Computed values

## Ru (P6$_3$/mmc), close-packed step edges (alternating A/B) on the (0001) face, non-reconstructed (01$\bar{1}$4) vicinal with single-height steps separating terraces of width 4.7 Å, per-step average over the alternating pair
r2SCAN+rVV10 on rescaled PBEsol geometries results
remark: such dipoles came out smaller than the few measured ones
step dipole moment per repeat unit (positive when it reduces the work function): 0.191 D

## the gas-phase ion-pair formation e⁻ + Mg(SiH3)2 → Mg(SiH3)⁺ + SiH3⁻ + e⁻
PBE0-D3(BJ)//ωB97X-D3(BJ) results
remark: not checked against measurements
E$_{th}$ (thermochemical, 0 K): 7.65 eV

## ZnInGaO4 (R3m), Cr on Ga's site, ordered model, charge +1, 2 unpaired electrons, no free-carrier scattering, 1e20 defects/cm³
PBEsol (partly with r2SCAN force constants) + T-matrix and Boltzmann transport results
remark: the same calculation in r2SCAN missed its lab check on dopants that give free carriers; the defect's scattering is probably a little low; leaves out scattering by the defect's spin or reorientation; the real, disordered material conducts heat much less well
⟨τ$_{ph}$-def⁻¹⟩ at 0.5 THz (IFC perturbation only): 0.0058 ns⁻¹
⟨τ$_{ph}$-def⁻¹⟩ at 1 THz (IFC perturbation only): 0.074 ns⁻¹
⟨τ$_{ph}$-def⁻¹⟩ at 1.5 THz (IFC perturbation only): 0.34 ns⁻¹
⟨τ$_{ph}$-def⁻¹⟩ at 2 THz (IFC perturbation only): 1.4 ns⁻¹
⟨τ$_{ph}$-def⁻¹⟩ at 3 THz (IFC perturbation only): 15 ns⁻¹
⟨τ$_{ph}$-def⁻¹⟩ at 4 THz (IFC perturbation only): 19 ns⁻¹

## otherwise H-passivated Si(001)-(2 × 1) surface, reaction InCl3(g) → InCl2* + Cl* (dissociative adsorption) at the two atoms of one dimer (bare Si and bare Si), simulation cell of area 2.36 nm²
HSE06-D3(BJ)//r2SCAN+rVV10 results
remark: not checked against measurements
ΔE from reactants at infinite separation to product: -3.26 eV

## the gas-phase dissociative electron attachment e⁻ + i-C3F7OCH3 → (CF3)2CFOCH2⁻ (rearranged) + H, parent molecule: heptafluoroisopropyl methyl ether
B2GP-PLYP-D3(BJ)//ωB97X-D3(BJ) results
remark: not checked against measurements
E$_{th}$ (thermochemical, 0 K): 1.48 eV

## nitrogen dangling bond backed by one aluminum and two gallium atoms in the vicinity of the Al$_2$O$_3$/Al$_{0.25}$Ga$_{0.75}$N(0001) interface, 1.1 Å into the Al0.25Ga0.75N from interface 2, the N face, (000-1), of Al0.25Ga0.75N against Al2O3, total charge 0, reaction: N• + H2 → N-H + H
r2SCAN+rVV10 results
remark: one path at one site in one model; the start was held apart, and is no minimum; not checked against measurements
initial-state energy relative to the isolated neutral dangling bond and gas-phase H$_2$: 0.67 eV

## MoSi$_2$ (I4/mmm), gallium-on-silicon substitution
DFT-r2SCAN results
point-defect relaxation volume from a 225-site supercell calculation: 2.6 Å^3
shortest defect–Si distance: 2.59 Å
net atomic charge of the Ga defect atom from Bader analysis: 0.14 e

## perovskite (SrTiO$_3$)_4 containing 1 substitutional Mg at Sr positions, stress-free, space group Pm, pseudocubic axes a ≤ b ≤ c, single domain at 0 K and fixed strain
r2SCAN+rVV10 with PBEsol's Born charges and ε∞ results
remark: this method missed its lab check; the cell is polar, so this may be a frozen ferroelectric's response; omits the quantum motion that keeps real SrTiO3 non-polar
average static dielectric constant: 62.6
static dielectric constant along a: 58.0
total (electronic + ionic) dielectric constant along b: 106
c-axis static dielectric constant: 24.2

## amorphous HfO$_2$ with 6.7 OH/nm², MoCl5 adsorbed on a full inhibitor layer of ethanol (bound by EtOH + OH* → C2H5O* + H2O; 5.9 per nm²), less one molecule per cell,, supercell area of 1.19 nm²
transition-state theory on optB88-vdW//r2SCAN+rVV10 results
remark: not checked against measurements; its electronic state is in doubt; one patch of a glass that a learned potential made; the adsorbed precursor has a lower state, perhaps behind a barrier; with estimated vibrations
activation energy of non-dissociative desorption at 400 °C (Arrhenius): 0.77 eV
log10[k$_{des}$,mol (s⁻¹)] at 250 °C: 9.1
log10[k$_{des}$,mol (s⁻¹)] at 400 °C: 10.8
log10[k$_{des}$,mol (s⁻¹)] at 550 °C: 11.8

## vacancy left by a missing Al atom in the Al-terminated (111) surface of C15 Al$_2$Lu, unreconstructed, termination with the lowest surface energy
r2SCAN + transition-state theory with r2SCAN vibrations results
remark: this method missed its lab check on pure metals' adatoms
log10 D of the defect itself, not weighted by its concentration, in cm²/s at 300 °C: -8.6
log10 surface mass diffusivity δD [cm³/s], stoichiometric crystal, 100 °C: -33.5
log10 surface mass diffusivity δD [cm³/s], stoichiometric crystal, 300 °C: -24.9
log10 surface mass diffusivity δD [cm³/s], stoichiometric crystal, 400 °C: -22.5

## Σ51 (1 1 10)[1-10] symmetric tilt grain boundary in bcc Nb
DFT-r2SCAN results
maximum interstitial hole radius (hole center to nearest nucleus): 2.06 Å

## isolated N⁰–Bi⁰ atom pair, lowest state found, impact parameter b = 0, vs. E$_{cm}$
scalar-relativistic CCSD(T) results
remark: not checked against measurements; lacks spin-orbit coupling, which matters here
distance of closest approach at 1 eV: 1.553 Å
distance of closest approach at 3 eV: 1.496 Å
distance of closest approach at 10 eV: 1.370 Å
distance of closest approach at 30 eV: 1.194 Å
distance of closest approach at 100 eV: 0.945 Å
distance of closest approach at 300 eV: 0.712 Å

## bixbyite In2O3 (Ia-3), P on O's site, net spin 1 μB at charge +4 and 0 μB at charge +3
DFT-HSE06 results
remark: it has rearranged away from the named sites; one charge is never the lowest (negative U)
ΔQ in the one-dimensional configuration coordinate diagram (+4/+3): 8.21 amu^½ Å
maximum atomic displacement between charge states +4 and +3: 0.69 Å

## bare TiN(100), ordered monolayer of the phosphonic acid C8H19O3P (R-PO(OH)2 → RPO3H* + ½ H2, R = octyl)
r2SCAN+rVV10 on rev-vdW-DF2 geometries results
remark: not checked against measurements; a small difference, which magnifies errors
differential reaction energy per molecule from 3.20 to 3.74 molecules/nm² (negative = favorable): -4.4 eV
differential reaction energy per molecule from 3.74 to 4.48 molecules/nm² (negative = favorable): -4.1 eV

## clean α-Al$_2$O$_3$(0001), Cl atom (bonded to Hf) of intact adsorbed HfCl4, adsorbate coverage of 0.73 per nm²
PBEsol ΔSCF on r2SCAN+rVV10 geometries results
remark: not checked against measurements; at best metastable, as a reacted form is lower
E$_B$(Cl 2p3/2) − E$_B$(Cl 2p3/2, Cl bonded to Hf in HfCl$_4$ gas): -2.76 eV

## RuH(PF$_3$) on the Ru/Si-terminated CsCl-type RuSi(110) surface
rev-vdW-DF2 results
shortest adsorbate-to-substrate Ru–Si bond distance: 2.29 Å
d$_{min}$(Ru_ads-Ru_surf): 2.77 Å
shortest adsorbate-to-substrate H–Ru bond distance: 1.73 Å
ruthenium–phosphorus bond length in the adsorbate: 2.20 Å
fluorine–phosphorus bond length in the adsorbate: 1.59 Å
ruthenium–hydrogen bond length in the adsorbate: 1.84 Å

## interstitial hydrogen in amorphous Ga$_2$O$_3$, mean of the samples
DFT-r2SCAN results
remark: a learned potential made the glass; the activation energy is too high, to judge by measurements
long-range migration barrier from the lowest-energy site, charge state +1: 1.35 eV

## C-type Y$_2$O$_3$, antimony-on-yttrium substitution, charge -2, on the Y site with 6 O at 2.25 to 2.33 Å, atom: Sb with 3 O at 2.11 to 2.54 Å, part of the defect
DFT-r2SCAN results
ground-state partial charge on antimony from Bader analysis: 0.70 e

## OH-terminated α-quartz SiO$_2$(0001) (9.7 geminal silanols/nm²), etch step (*O)Si(OH)3 + HCOOH(g) → *OH + Si(OCHO)(OH)3(g) (HCOOH breaking the last Si-O back bond; once the site has reacted with 1 H2O), cell area 1.44 nm²
transition-state theory on HSE06-D3(BJ)//r2SCAN+rVV10 results
remark: r2SCAN+rVV10 missed its lab check on barriers
log10 of the rate per vacant site in s⁻¹ for barrier crossing from the gas phase, 1 Torr and 250 °C: -16.5
log10 of the rate per vacant site in s⁻¹ for barrier crossing from the gas phase, 1 Torr and 600 °C: -9.9
log10 of the kinetic constant in s⁻¹ for the adsorbed molecule passing over the barrier at 25 °C: -29.1
log10 of the kinetic constant in s⁻¹ for the adsorbed molecule passing over the barrier at 250 °C: -11.9
log10 of the kinetic constant in s⁻¹ for the adsorbed molecule passing over the barrier at 600 °C: -2.7

## H2 adsorbed on hydroxylated wurtzite ZnO(10-10), with 3.0 terminal OH, 3.0 bridging OH and 3.0 H2O per nm², coverage 0.75 per nm², intact
r2SCAN+rVV10 results
adsorption-induced deformation energy of the surface: 0.00 eV
adsorbate deformation energy: 0.00 eV
adsorbate-surface interaction energy E$_{int}$ at the adsorbed geometry: -0.09 eV
nonlocal dispersion contribution to the adsorption energy: -0.05 eV
ΔE$_{ZPE}$ on adsorption: 0.05 eV
highest adsorbate harmonic frequency: 4361 cm-1

## gas-phase reaction GeF4(NHMe2) → GeF4 + HNMe2
a collision-limit estimate on ωB97M-V//PBE0-D3(BJ) results
remark: not checked against measurements
upper bound on log10(k∞/s⁻¹) at 200 °C: 7.9
upper bound on log10(k∞/s⁻¹) at 300 °C: 9.7
upper bound on log10(k∞/s⁻¹) at 400 °C: 10.9

## GaPtLa (Pnma), r2SCAN-optimized geometry with lattice parameters b < a < c
DFT-r2SCAN results
ballistic conductance per unit area across the (001) plane: 0.294 ×10¹⁵ S/m²
ballistic conductance per unit area across the (100) plane: 0.312 ×10¹⁵ S/m²
ballistic conductance per unit area across the (010) plane: 0.344 ×10¹⁵ S/m²
ballistic conductance per unit area across the (110) plane: 0.353 ×10¹⁵ S/m²
ballistic conductance per unit area across the (101) plane: 0.307 ×10¹⁵ S/m²
ballistic conductance per unit area across the (011) plane: 0.340 ×10¹⁵ S/m²

## amorphous oxide with a metal composition of In:Ga:Zn = 1:3:2, Ga atom (bonded to 4 O at 1.79 to 1.87 Å), undefected host, quenched structure no. 2
LAK on r2SCAN geometries results
remark: such values missed their lab check; a learned potential made the glass
⁷¹Ga C_Q: 15.4 MHz

## La$_2$PBr$_2$ (P$\bar{3}$m1), r²SCAN geometry
LAK results
remark: without dispersion, so weakly bound layers or chains may lie too far apart
ballistic conductance per unit area across the (0001) plane: 0.0268 ×10¹⁵ S/m²
ballistic conductance per unit area across the (10$\bar{1}$0) plane: 0.275 ×10¹⁵ S/m²
ballistic conductance per unit area across the (11$\bar{2}$0) plane: 0.277 ×10¹⁵ S/m²
ballistic conductance per unit area across the (10$\bar{1}$1) plane: 0.259 ×10¹⁵ S/m²

## loss of one H atom from adsorbed CH$_2$NH to the Hf/N-terminated HfN(100) surface, leaving CH$_2$N* and H*
rev-vdW-DF2 results
remark: the program warned about an electronic state
N-H bond length in the transition state (breaking bond): 1.55 Å
imaginary frequency of the transition state (magnitude, rigid slab): 839 cm-1
net Bader charge on the adsorbate in the activated complex: -1.11 e
ZPE correction to the forward barrier: -0.17 eV

## the gas-phase reaction Al(CH3)3 + SiH3NHSiH3 → Al(N(SiH3)2)(CH3)2 + CH4, second reactant: a molecular model of an imide bridge; surface modeled: silicon nitride
ωB97M-V//ωB97X-D3(BJ) results
Eckart tunneling correction factor for the highest transition state at 100 °C: 3.1
Eckart tunneling correction factor for the highest transition state at 200 °C: 2
Eckart tunneling correction factor for the highest transition state at 300 °C: 1.6
Eckart tunneling correction factor for the highest transition state at 400 °C: 1.4

## the gas-phase reaction Sc(triaz)3 → Sc(triaz)2 + triaz, triaz: 1,3-diisopropyltriazenido
r2SCAN-D4//PBE0-D3(BJ) results
remark: not checked against measurements; the functionals disagree widely
enthalpy of bond dissociation at 298 K: 409.8 kJ mol⁻¹

## O at the coincidence interface between Ru(0001) and bilayer graphene, 0.82 nm² per solute atom, 13:16 coincidence of surface unit cells, 13.9° in-plane rotation, strain in graphene of -1% and -1%
r2SCAN+rVV10 results
remark: not checked against measurements; an idealized interface, with no sites tried inside the graphene
free-surface segregation energy from an interstitial site in bulk Ru (negative if bound), solute on the Ru fracture surface: -4.37 eV

## gas-phase dissociation HfCp(NH2)⁻ → HfCp⁻ + NH2
ωB97M-V//ωB97X-D3(BJ) results
remark: not checked against measurements
ΔE of dissociation at 0 K: 4.50 eV

## one Sb atom on free-standing monolayer 1T-PtS2 with two S vacancies, one in each face and as close as they can be, where it lands
r2SCAN+rVV10 results
net atomic charge of Sb from Bader analysis: 0.73 e
m$_{Hirshfeld}$(Sb): 0.18 μB
net magnetic moment (spin): 1 μB
shortest Sb–Pt distance d$_{min}$: 2.60 Å

## amorphous oxide with a metal composition of In:Ga:Zn = 2:3:1, O atom (of a hydroxyl; neighbours Ga at 1.85 Å (which has 4 O), In at 2.21 Å (6 O); H at 1.000 Å; 1.0 Å from the defect) at interstitial H (charge +1; as a hydroxyl; nearest metals Ga at 2.4 Å, In at 2.6 Å, In at 2.9 Å, Zn at 3.0 Å and Ga at 3.1 Å)
HSE06 ΔSCF on r2SCAN geometries results
remark: a learned potential made the glass; includes a lasting rearrangement of the glass; without the cell's charged background, about 0.2 eV higher per unit of positive charge
O 1s chemical shift in binding energy, referenced to the average of all O sites in the defect-free film: 1.07 eV

## SiC (P63mc), slip by 1/3[-1-123] on (11-22), between atomic planes 0.99 Å apart
PBEsol on r2SCAN geometries results
remark: not checked against measurements
γ$_{us}$ (normal relaxation only): 5018 mJ/m²